DFT results

Task: estimate the MACE-MPA-0 (machine-learned potential) result for CoIrZr₆ (space group I4/mmm).
Answer: ΔE_f -0.28 eV/atom

Task: estimate the PBEsol+DMFT result for CrCl₆ (space group P3̄1m) (on the lattice of MoCl6).
Answer: largest local d moment surviving at long times in the paramagnet 1.485 μ_B, maximum equal-time d-shell moment 2.418 μ_B and m*/m_band 1.570

Q: What does CHGNet 0.3.0+D3(BJ) (machine-learned potential) give for CuSc₅Se₆S₂ (space group R3m) (+0.5% biaxial strain in the (0001) plane)?
A: The ΔE vs. the undeformed cell is 0.199 meV/atom and the average in-plane stress (tensile positive) is 0.263 GPa.

Task: estimate the MACE-MPA-0+D3(BJ) (machine-learned potential) result for MoH₃F₃ (space group R3m) (at 8 GPa).
Answer: cell volume per atom 7.7 Å^3/atom